Computed values

Crystal; Case; Theory; r(Ni–C) for the bond being broken [Å]; MBO of the breaking Ni–C bond; r(H–P) for the bond being broken [Å]; MBO of the breaking H–P bond; Forming Ni–P bond length [Å]; Mayer bond order of the forming Ni-P bond
transition state of the gas-phase protolysis Ni(CH2CHCH2)Cp + PH3 → Ni(PH2)Cp + CH3CHCH2; singlet path; ωB97X-D3(BJ); 2.05; 0.84; 1.70; 0.49; 2.12; 0.93